First-principles data

PCl3 adsorbed on the clean Ir(111) surface, coverage 0.98 × 10¹⁴ cm⁻², molecular state
functional: vdW-DF2
remark: at best metastable, as a reacted form is lower in r2SCAN+rVV10
shortest adsorbate–surface P–Ir distance: 2.22 Å